bare W(110), tris(cyclopentadienyl)lanthanum adsorbed on a full inhibitor layer of aniline (bound by aniline → C6H6N* + ½ H2; 2.7 per nm²), less one molecule per cell,, 1.48 nm² cell
functional: transition-state theory on r2SCAN+rVV10
remark: not checked against measurements; with estimated vibrations
Arrhenius activation energy E$_a$,des for desorption of the intact molecule, T = 250 °C: 2.11 eV
log10 of the frequency factor for molecular desorption in s⁻¹ at 250 °C: 19.6
log10 of the rate coefficient for molecular desorption in s⁻¹ at 150 °C: -5.6
log10 of the rate coefficient for molecular desorption in s⁻¹ at 250 °C: -0.7
log10 of the rate coefficient for molecular desorption in s⁻¹ at 350 °C: 2.5

pristine Mo(110), dicarbonyl(methylcyclopentadienyl)(nitrosyl)molybdenum adsorbed on a full inhibitor layer of aniline (bound by aniline → C6H6N* + ½ H2; 2.6 per nm²), 1.54 nm² cell
functional: r2SCAN+rVV10
remark: not checked against measurements
adsorption energy for molecular (undissociated) adsorption, negative if favourable: -0.75 eV

OH- and H-passivated Si(100)-(2×1) with one of each on every dimer and the OH groups lined up on a single side of the row, reaction Si-H* + Hf(NEtMe)4 → Si-Hf(NEtMe)3* + HNEtMe (Hf(NEtMe)4 = tetrakis(ethylmethylamido)hafnium), 1.18 nm² cell, gas at 10 Pa
functional: transition-state theory on r2SCAN+rVV10
remark: this method missed its lab check on sticking probabilities; crowded by its periodic images; with estimated vibrations
log10 of the site-normalised net rate (s⁻¹) at 150 °C, parallel reactions not considered: -2.9
log10 of the site-normalised net rate (s⁻¹) at 250 °C, parallel reactions not considered: -3.3
log10 of the site-normalised net rate (s⁻¹) at 350 °C, parallel reactions not considered: -3.6
log10 of the site-normalised net rate (s⁻¹) at 450 °C, parallel reactions not considered: -3.8

a-HfO$_2$ (6.7 OH/nm²), reaction O-H* + Hf(NMe2)4 → O-Hf(NMe2)3* + HNMe2 (Hf(NMe2)4 = tetrakis(dimethylamido)hafnium) at a full inhibitor layer of p-toluidine (bound by toluidine + OH* → C7H8N* + H2O; 4.2 per nm²), 1.19 nm² cell, gas at 10 Pa
functional: transition-state theory on r2SCAN+rVV10
remark: not checked against measurements; from a constrained structure, not a true saddle; one patch of a glass that a learned potential made; the final products' energy is unknown; with estimated vibrations
log10 of the site-normalised net rate (s⁻¹) at 150 °C, parallel reactions not considered: -67.7
log10 of the site-normalised net rate (s⁻¹) at 250 °C, parallel reactions not considered: -55.8
log10 of the site-normalised net rate (s⁻¹) at 350 °C, parallel reactions not considered: -47.7

amorphous MoO$_3$ with 4.1 OH/nm² (model of the native oxide on Mo), tetrakis(dimethylamido)hafnium adsorbed on a full inhibitor layer of 3-hexyne (bound by hexyne + H* → C6H11*; 2.7 per nm²), less one molecule per cell,, 1.46 nm² cell, gas at 10 Pa
functional: transition-state theory on HSE06-D3(BJ)//r2SCAN+rVV10
remark: not checked against measurements; one patch of a glass that a learned potential made; with estimated vibrations
log10 θ$_{eq}$ of the intact molecule at 250 °C, neglecting reactions: -7.3

a-SiO$_2$ (4.1 OH/nm²), bis(ethylcyclopentadienyl)ruthenium adsorbed on a full inhibitor layer of (tert-butyl)(dimethylamino)dimethylsilane (bound by SiMe2(tBu)(NMe2) + H* → SiC6H15* + C2H7N; 2.1 per nm²), 1.45 nm² cell
functional: transition-state theory on HSE06-D3(BJ)//r2SCAN+rVV10
remark: not checked against measurements; one patch of a glass that a learned potential made; the slab has a lower form; with estimated vibrations
Arrhenius activation energy E$_a$,des for desorption of the intact molecule, T = 250 °C: 0.78 eV
log10 of the rate coefficient for molecular desorption in s⁻¹ at 150 °C: 9.0
log10 of the rate coefficient for molecular desorption in s⁻¹ at 250 °C: 10.8
log10 of the rate coefficient for molecular desorption in s⁻¹ at 350 °C: 12.0

a-Si$_3$N$_4$ with an areal density of 4.3 per nm² for NH$_2$ and 4.3 per nm² for NH, reaction N-H* + Ru(tmm)(CO)3 → N-Ru(CO)3(tmm·H)* (Ru(tmm)(CO)3 = tricarbonyl(trimethylenemethane)ruthenium) at a full inhibitor layer of pinacolborane (bound by HBpin + H* → BC6H12O2* + H2; 1.7 per nm²), 1.16 nm² cell, gas at 10 Pa
functional: transition-state theory on rev-vdW-DF2//r2SCAN+rVV10
remark: not checked against measurements; its edge-sharing tetrahedra may be unusually reactive; one patch of a glass that a learned potential made; the product can fall back, so it assumes a further step that takes 1 s; the slab has a lower form; with estimated vibrations
log10 of the site-normalised net rate (s⁻¹) at 150 °C, parallel reactions not considered: -19.4
log10 of the site-normalised net rate (s⁻¹) at 250 °C, parallel reactions not considered: -18.3
log10 of the site-normalised net rate (s⁻¹) at 350 °C, parallel reactions not considered: -17.5

AlN(0001), with NH2 on three in four of the top Al atoms and NH3 on the rest, carrying the product of RuCpEt(CO)2 → Ru(C5H5)Et(CO)* + CO, reaction Ru(C5H5)Et(CO)* + H2 → RuHEt(CO)* + CpH, 1.00 nm² cell, gas at 10 Pa
functional: transition-state theory on HSE06-D3(BJ)//r2SCAN+rVV10
remark: not checked against measurements; other bonds change too; the polar slab has an unscreened field; the precursor's own reaction is doubtful; with estimated vibrations
log10 of the site-normalised net rate (s⁻¹) at 150 °C, parallel reactions not considered: -8.0
log10 of the site-normalised net rate (s⁻¹) at 250 °C, parallel reactions not considered: -5.9
log10 of the site-normalised net rate (s⁻¹) at 350 °C, parallel reactions not considered: -4.4
log10 of the site-normalised net rate (s⁻¹) at 450 °C, parallel reactions not considered: -3.4

a-Al$_2$O$_3$ (7.2 OH/nm²), reaction O-[C5H10F3Si]* + MoO2Cl2 → O-MoO2Cl* + [C5H10F3Si]Cl at a full inhibitor layer of (dimethylamino)dimethyl(3,3,3-trifluoropropyl)silane (bound by SiMe2(C2H4CF3)(NMe2) + H* → SiC5H10F3* + C2H7N; 1.8 per nm²), less one molecule per cell,, 1.11 nm² cell, gas at 10 Pa
functional: transition-state theory on optB88-vdW//r2SCAN+rVV10
remark: not checked against measurements; one patch of a glass that a learned potential made; the slab has a lower form; with estimated vibrations
common logarithm of the forward reaction rate coefficient (per second, from the adsorbed state) at 400 °C: 0.7

hydroxylated (0001) face of hexagonal La$_2$O$_3$ at an areal OH density of 10.0 nm⁻², MoCl5 adsorbed on a full inhibitor layer of aniline (bound by aniline + OH* → C6H6N* + H2O; 3.3 per nm²), less one molecule per cell,, 1.20 nm² cell
functional: r2SCAN+rVV10
remark: not checked against measurements; the adsorbed precursor is ionized, so this holds only at about one per cell; the slab has a lower form; the surface has many forms, and lower ones may exist
adsorption energy for molecular (undissociated) adsorption, negative if favourable: -1.53 eV

non-crystalline RuO$_2$ skin on Ru(0001) carrying 3.8 OH groups per nm² (native oxide of ruthenium, modelled), reaction CoCp2 → C10H9Co* + H* (by C-H scission, and then H2O leaves to the gas, taking the surface's OH with it; CoCp2 = bis(cyclopentadienyl)cobalt), 1.57 nm² cell, gas at 10 Pa
functional: transition-state theory on optB88-vdW//r2SCAN+rVV10
remark: r2SCAN+rVV10 missed its lab check on sticking probabilities; its electronic state is in doubt; one patch of a glass that a learned potential made
log10(k_−1/s⁻¹) for the reverse step at 250 °C: 10.3
log10 of the reactive sticking coefficient at 250 °C: 0.0

bare Cu(100), reaction C5H14NSi* → CH2* + C4H12NSi* at a full inhibitor layer of (dimethylamino)trimethylsilane (bound by SiMe3(NMe2) → SiC5H14N* + ½ H2; 2.0 per nm²), 1.01 nm² cell
functional: transition-state theory on optB88-vdW//r2SCAN+rVV10
remark: r2SCAN+rVV10 missed its lab check on layers' densities and losses; an unconfirmed saddle; faster ways of decomposing weren't searched; the product can fall back, so it assumes a further step that takes 1 s; the products may lie far above their lowest places; with estimated vibrations
log10 of the site-normalised net rate (s⁻¹) at 150 °C, parallel reactions not considered: -13.2
log10 of the site-normalised net rate (s⁻¹) at 250 °C, parallel reactions not considered: -10.7
log10 of the site-normalised net rate (s⁻¹) at 350 °C, parallel reactions not considered: -9.0
log10 of the site-normalised net rate (s⁻¹) at 450 °C, parallel reactions not considered: -7.7

GaN(0001) surface terminated by OH on three quarters of the top Ga and by H$_2$O on the remaining quarter, MoO2Cl2 adsorbed, 1.05 nm² cell
functional: r2SCAN+rVV10
remark: not checked against measurements; includes a rearrangement of the surface; the polar slab has an unscreened field; the slab has a lower form
adsorption energy for molecular (undissociated) adsorption, negative if favourable: -1.63 eV

(0001) face of 4H-SiC with a single hydrogen atom on every outermost silicon, reaction Si-H* + Ru(tmm)(CO)3 → Si-Ru(CO)3(tmm·H)* (Ru(tmm)(CO)3 = tricarbonyl(trimethylenemethane)ruthenium), 0.98 nm² cell, gas at 10 Pa
functional: transition-state theory on rev-vdW-DF2//r2SCAN+rVV10
remark: this method missed its lab check on sticking probabilities; on the hexagonally stacked one of this polytype's two terraces; with estimated vibrations
common logarithm of the forward reaction rate coefficient (per second, from the adsorbed state) at 250 °C: -7.1

pristine TiN(100), reaction Ru(acac)2(CO)2 → C12H13O6Ru* + H* (by C-H scission, with the H going to the surface's N; Ru(acac)2(CO)2 = bis(acetylacetonato)dicarbonylruthenium) at a full inhibitor layer of bis(dimethylamino)dimethylsilane (bound by SiMe2(NMe2)2 → SiC4H12N* + C2H6N*; 1.1 per nm²), 1.78 nm² cell, gas at 10 Pa
functional: transition-state theory on optB88-vdW//r2SCAN+rVV10
remark: not checked against measurements; the product can fall back, so it assumes a further step that takes 1 s; with estimated vibrations
log10 of the site-normalised net rate (s⁻¹) at 150 °C, parallel reactions not considered: -20.3
log10 of the site-normalised net rate (s⁻¹) at 250 °C, parallel reactions not considered: -20.0
log10 of the site-normalised net rate (s⁻¹) at 350 °C, parallel reactions not considered: -19.8

pristine Co(0001), bis(cyclopentadienyl)cobalt adsorbed on a full inhibitor layer of butanethiol (bound by BuSH → C4H9S* + ½ H2; 6.1 per nm²), less one molecule per cell,, 1.47 nm² cell
functional: r2SCAN+rVV10
remark: not checked against measurements
adsorption energy for molecular (undissociated) adsorption, negative if favourable: -0.53 eV

Ru(0001) slab carrying a complete H adlayer in the fcc hollows, reaction MoF6 → MoF5* + F*, 1.01 nm² cell
functional: r2SCAN+rVV10
remark: the saddle may be that of another motion
partial charge of the reacting Ru atom at the transition state from Bader analysis: 0.30 e
partial charge of the reacting Mo atom at the transition state from Bader analysis: 2.81 e
partial charge of the reacting F atom at the transition state from Bader analysis: -0.65 e

non-crystalline WO$_3$ bearing 4.1 surface OH per nm² to mimic the native oxide of W metal in comparison with non-crystalline SiO$_2$ bearing 4.1 surface OH per nm², initial uptake of (1-ethyl-1,4-cyclohexadiene)(ethylbenzene)ruthenium with no inhibitor, precursor at 10 Pa
functional: transition-state theory on r2SCAN+rVV10 (no better than guessing on published processes)
remark: this method missed its lab check on sticking probabilities; first steps on ideal surfaces, not a film's selectivity; one patch of a glass that a learned potential made; the limits are for a further step that takes 1 s or no time; the reference surface relaxed to a lower form; the slab has a lower form; this approach missed its lab check on selectivity; uptake on SiO2 is rough; uptake on oxidised W is rough
lower limit of log10 of the uptake rate on oxidised W over that on SiO$_2$ at 150 °C: -4.1
lower limit of log10 of the uptake rate on oxidised W over that on SiO$_2$ at 250 °C: -4.7
lower limit of log10 of the uptake rate on oxidised W over that on SiO$_2$ at 350 °C: -4.1
upper end of the estimated range of log10 of the oxidized W to SiO$_2$ uptake rate ratio at 150 °C: 3.3
upper end of the estimated range of log10 of the oxidized W to SiO$_2$ uptake rate ratio at 250 °C: 5.5
upper end of the estimated range of log10 of the oxidized W to SiO$_2$ uptake rate ratio at 350 °C: 6.0

hydroxylated monoclinic ZrO2(-111), with 4.5 bridging OH per nm², carrying the product of O-H* + Mo(NtBu)2(NMe2)2 → O-Mo(NtBu)2(NMe2)* + HNMe2, H2 adsorbed, 1.33 nm² cell
functional: r2SCAN+rVV10
closest-contact distance r$_{min}$ from adsorbate H to surface H: 2.15 angstrom
adsorbate net charge from Bader analysis: 0.00 e

clean c-TaN(100), distorted, reaction HfCl4 → HfCl3* + Cl* at a full inhibitor layer of acetic acid (bound by AcOH → C2H3O2* + ½ H2; 5.2 per nm²), 1.54 nm² cell
functional: r2SCAN+rVV10
remark: not checked against measurements; its electronic state is in doubt; the ideal slab's distortion is peculiar to this cell
activation barrier relative to the adsorbed state: 1.59 eV

bare NiSi(010), in the setting Pnma, whose b is the shortest axis, reaction HfCp(NMe2)3 → C11H22HfN3* + H* (by C-H scission; HfCp(NMe2)3 = (cyclopentadienyl)tris(dimethylamido)hafnium), 1.13 nm² cell
functional: optB88-vdW//r2SCAN+rVV10
remark: r2SCAN+rVV10 missed its lab check on barriers; crowded by its periodic images; the slab has a lower form
activation barrier relative to the adsorbed state: 1.35 eV
transition-state energy relative to the separated reactants: -0.52 eV

wurtzite CoO(0001) with 5.7 bridging OH per nm² (a model of native cobalt oxide), reaction [C4H9O3P]H* + MoO2Cl2 → [C4H9O3P]MoOCl2(OH)* at a full inhibitor layer of butylphosphonic acid (bound by BuPO3H2 → PC4H10O3* + H*; 2.8 per nm²), 1.40 nm² cell
functional: rev-vdW-DF2//r2SCAN+rVV10
remark: not checked against measurements; a chelated product may be lower; its electronic state is in doubt; this method nearly closes the oxide's gap
reaction energy with the products still adsorbed, referenced to the separated reactants: -0.88 eV

pristine TiC(100), reaction RuO4 → RuO2* + O* + O*, 1.21 nm² cell
functional: optB88-vdW//r2SCAN+rVV10
remark: not checked against measurements; the path was followed in a higher electronic state
reaction energy with the products still adsorbed, referenced to the separated reactants: -5.30 eV

amorphous WO3 with 4.1 OH per nm² (a model of tungsten's native oxide), carrying the product of Mo(PhEt)2 → Mo(PhEt)* + PhEt, reaction Mo(PhEt)* + H2 → Mo(H2)* + PhEt, 1.46 nm² cell
functional: optB88-vdW//r2SCAN+rVV10
remark: not checked against measurements; one patch of a glass that a learned potential made; the precursor's own reaction is doubtful
reaction energy from the separated reactants to the separated products: 1.25 eV
overall reaction energy, separated reactants to separated products (annealed surface): 0.84 eV

clean C54-TiSi$_2$(001) surface, reaction [C6H6N]* + MoCl5 → Cl* + [C6H6N]MoCl4 at a full inhibitor layer of aniline (bound by aniline → C6H6N* + H*; 4.5 per nm²), 1.57 nm² cell, gas at 10 Pa
functional: transition-state theory on r2SCAN+rVV10
remark: not checked against measurements; from a constrained structure, not a true saddle; the adsorbed precursor is ionized, so this holds only at about one per cell; the slab has a lower form; with estimated vibrations
log10 of the site-normalised net rate (s⁻¹) at 250 °C, parallel reactions not considered: -10.5
log10 of the site-normalised net rate (s⁻¹) at 400 °C, parallel reactions not considered: -8.7
log10 of the site-normalised net rate (s⁻¹) at 550 °C, parallel reactions not considered: -7.5